Computed values

Task: estimate the r²SCAN result for Ba on Hf's site next to In on Hf's site in monoclinic HfO2 in P21/c.
Answer: lowest energy found relative to the nearest-neighbour configuration for defects 4.54 Å apart in charge state -3 0.12 eV

Q: What does r²SCAN give for the (F_O + F_O) complex in theta-alumina?
A: The lowest energy found relative to the nearest-neighbour configuration for defects 3.69 Å apart in charge state +2 is -0.01 eV.

Q: What does r²SCAN give for the (Mg_Si + Cl_C) complex in 4H-silicon carbide in P6_3mc?
A: The lowest energy found relative to the nearest-neighbour configuration for defects 3.61 Å apart in charge state +1 is 1.42 eV.

Task: estimate the r²SCAN result for the (V_Ga + Be_Ga) complex in wurtzite gallium nitride in P6_3mc (remark: Be_Ga–v_Ga(-4) may not be converged; Be_Ga–v_Ga can rearrange into a lower defect).
Answer: lowest energy found relative to the nearest-neighbour configuration for defects 4.5 Å apart in charge state -4 -0.43 eV

Q: What does r²SCAN give for the (Y_Zr + Sr_Zr) complex in monoclinic zirconia?
A: The lowest energy found relative to the nearest-neighbour configuration for defects 4.56 Å apart in charge state -3 is -0.08 eV.

Q: What does r²SCAN give for the (C_As + B_Ga) complex in zinc-blende gallium arsenide?
A: The lowest energy found relative to the nearest-neighbour configuration for defects 4.7 Å apart in charge state -1 is -0.36 eV.

Q: What does r²SCAN give for the (Al_Ga + Al_Ga) complex in IGZO in P2/m (atomically ordered alloy)?
A: The lowest energy found relative to the nearest-neighbour configuration for defects 4.51 Å apart in charge state 0 is 0.00 eV and the lowest energy found relative to the nearest-neighbour configuration for defects 4.61 Å apart in charge state 0 is 0.00 eV.

Task: estimate the r²SCAN result for Ge on Y's site next to a vacancy of O in cubic Y2O3 in Ia-3.
Answer: lowest energy found relative to the nearest-neighbour configuration for defects 4.97 Å apart in charge state +3 1.19 eV

Q: What does r²SCAN give for the (V_Ge + B_Ge) complex in zinc-blende SiGe in F-43m (atomically ordered alloy) (remark: B_Ge–v_Ge(-1) can rearrange into a lower defect)?
A: The lowest energy found relative to the nearest-neighbour configuration for defects 5.55 Å apart in charge state -1 is 0.09 eV.

Task: estimate the r²SCAN result for F on O's site next to Si on Hf's site in HfSiO4 in I41/amd.
Answer: lowest energy found relative to the nearest-neighbour configuration for defects 4.04 Å apart in charge state +1 0.89 eV, lowest energy found relative to the nearest-neighbour configuration for defects 4.24 Å apart in charge state +1 0.65 eV, lowest energy found relative to the nearest-neighbour configuration for defects 4.35 Å apart in charge state +1 0.90 eV, lowest energy found relative to the nearest-neighbour configuration for defects 4.53 Å apart in charge state +1 0.70 eV and lowest energy found relative to the nearest-neighbour configuration for defects 4.89 Å apart in charge state +1 0.81 eV

Task: estimate the r²SCAN result for As on C's site next to Sn on C's site in C in Fd-3m (remark: As_C–Sn_C(+1) may not be converged).
Answer: lowest energy found relative to the nearest-neighbour configuration for defects 2.52 Å apart in charge state +1 -2.94 eV, lowest energy found relative to the nearest-neighbour configuration for defects 2.95 Å apart in charge state +1 -3.23 eV and lowest energy found relative to the nearest-neighbour configuration for defects 3.56 Å apart in charge state +1 -2.89 eV

Q: What does r²SCAN give for the (N_O + B_Si) complex in disilicon dinitride oxide in Cmc2_1?
A: The lowest energy found relative to the nearest-neighbour configuration for defects 3.34 Å apart in charge state -2 is -0.53 eV, the lowest energy found relative to the nearest-neighbour configuration for defects 3.69 Å apart in charge state -2 is -0.60 eV, the lowest energy found relative to the nearest-neighbour configuration for defects 3.76 Å apart in charge state -2 is -0.61 eV and the lowest energy found relative to the nearest-neighbour configuration for defects 4.0 Å apart in charge state -2 is -0.63 eV.

Q: What does r²SCAN give for Sb on Ge's site next to Si on Ge's site in diamond-cubic Ge in Fd-3m?
A: The lowest energy found relative to the nearest-neighbour configuration for defects 4.01 Å apart in charge state +1 is -0.02 eV, the lowest energy found relative to the nearest-neighbour configuration for defects 4.71 Å apart in charge state +1 is -0.02 eV and the lowest energy found relative to the nearest-neighbour configuration for defects 5.68 Å apart in charge state +1 is -0.02 eV.